{"compound": "reaction Ru(cymene)(tmm)* → Ru(cyclo[C(CH(CH3)2)CHCHC(CH2)CHCH])(tmm)* + H* on Ru(0001) precovered with 1.9 tmm per nm²", "system": "1.59 nm² cell, cymene: p-cymene, tmm: trimethylenemethane", "method": "RPBE//rev-vdW-DF2", "remark": "the barrier may be too high, as the path starts above the reactants' lowest state; the reactant is unbound in this method, so this means little", "E_a from the adsorbed reactant [eV]": 2.80}
{"compound": "reaction Rh(acac)(cod)* → Rh(cyclo[CH2CH2CHCHCH2CHCHCH])(acac)* + H* on Rh(211) precovered with 7.9 NH per nm²", "system": "1.78 nm² cell, acac: acetylacetonate, cod: 1,5-cyclooctadiene", "method": "r²SCAN+rVV10//rev-vdW-DF2", "remark": "the same calculation in rev-vdW-DF2 missed its lab check on clean surfaces' barriers; the surface itself rearranges; the slab's lower magnetic state isn't used", "E_a from the adsorbed reactant [eV]": 1.33}
{"compound": "reaction Ir(hfac)(CO)2* → Ir(CO)2* + hfac* on Ir(111) precovered with 6.2 CH3 per nm²", "system": "1.61 nm² cell, hfac: hexafluoroacetylacetonate", "method": "r²SCAN+rVV10//rev-vdW-DF2", "remark": "the same calculation in rev-vdW-DF2 missed its lab check on clean surfaces' barriers; the barrier may be too high, as the path starts above the reactants' lowest state", "E_a from the adsorbed reactant [eV]": 1.90, "transition-state energy relative to the gas-phase reactant [eV]": -0.54}